Simulation summary

Within HSE, AuSiP (R-3m, #166) is found to have a heat of formation of -0.2 eV per atom.
Within r²SCAN, Hg2Nb2O6Se (I-42d, #122) is found to have a heat of formation of -1.9 eV per atom.